First-principles data

We ran r²SCAN+rVV10 on Ca₉Bi₃N₂ (P3̄m1) and found that its imaginary part of the dielectric constant due to interband transitions at 3 eV is 11 and its imaginary part of the dielectric constant due to interband transitions at 5 eV is 8.0.
When TaTc (Pm3̄m) is calculated with r²SCAN, the imaginary part of the dielectric constant due to interband transitions at 3 eV is 27 and the imaginary part of the dielectric constant due to interband transitions at 5 eV is 19.
When LaMgAg₄Al₂ (R3̄m) is calculated with r²SCAN, the imaginary part of the dielectric constant due to interband transitions at 0.5 eV is 74, the imaginary part of the dielectric constant due to interband transitions at 0.75 eV is 59, the imaginary part of the dielectric constant due to interband transitions at 1 eV is 36, the imaginary part of the dielectric constant due to interband transitions at 1.25 eV is 25, the imaginary part of the dielectric constant due to interband transitions at 1.5 eV is 16 and the imaginary part of the dielectric constant due to interband transitions at 2 eV is 11.
When Y₄Rh₂In₅ (P2/m) is calculated with r²SCAN, the imaginary part of the dielectric constant due to interband transitions at 0.5 eV is 95, the imaginary part of the dielectric constant due to interband transitions at 0.75 eV is 56, the imaginary part of the dielectric constant due to interband transitions at 1 eV is 40, the imaginary part of the dielectric constant due to interband transitions at 1.25 eV is 30, the imaginary part of the dielectric constant due to interband transitions at 1.5 eV is 24 and the imaginary part of the dielectric constant due to interband transitions at 2 eV is 14.
When CsCl-type LiAg is calculated with r²SCAN, the imaginary part of the dielectric constant due to interband transitions at 3 eV is 1.5 and the imaginary part of the dielectric constant due to interband transitions at 5 eV is 2.8.
When La3Rh4Ge4 (Immm) is calculated with r²SCAN, the imaginary part of the dielectric constant due to interband transitions at 3 eV is 14 and the imaginary part of the dielectric constant due to interband transitions at 5 eV is 8.1.
When HfNiSi (Pnma) is calculated with r²SCAN, the imaginary part of the dielectric constant due to interband transitions at 3 eV is 15 and the imaginary part of the dielectric constant due to interband transitions at 5 eV is 9.1.
When Rh₄InBi₁₂ (Im3̄) is calculated with r²SCAN+rVV10, the imaginary part of the dielectric constant due to interband transitions at 0.5 eV is 30, the imaginary part of the dielectric constant due to interband transitions at 0.75 eV is 39, the imaginary part of the dielectric constant due to interband transitions at 1 eV is 45, the imaginary part of the dielectric constant due to interband transitions at 1.25 eV is 45, the imaginary part of the dielectric constant due to interband transitions at 1.5 eV is 42 and the imaginary part of the dielectric constant due to interband transitions at 2 eV is 34.